At the r2SCAN level, KBrCl4 in P-1 shows an energy of formation of -0.82 eV/atom.